DFT results

crystal & case & method & remark & O Bader charge (ground state) [e] \\
\hline
α-cristobalite SiO$_{2}$(101) surface with 4.9 single silanol groups per nm² & O atom (in C5H5MgO3; bonded to 2 O) of the adsorbed product of the step O-Mg(C5H5)* + O3 → O-Mg(C5H5O3)* (earlier: MgCp2 binds at O-H and loses Cp as CpH), coverage 0.61 per nm² & r²SCAN on r²SCAN+rVV10 geometries & the product may have lower forms & -0.07 \\